## gaseous InCl2(iPr-amd), name: dichloro(N,N'-diisopropylacetamidinato)indium
ωB97X-D3(BJ) results
In partial atomic charge (Hirshfeld): 0.57 e
Hirshfeld net atomic charge on each chlorine: -0.29 e
Hirshfeld charge on the N,N'-di-iso-propylacetamidinate: 0.02 e